Task: estimate the DFT-PBEsol result for PdO2F (C2221).
Answer: lowest optical phonon at the zone centre (negative if imaginary) 117.5 cm⁻¹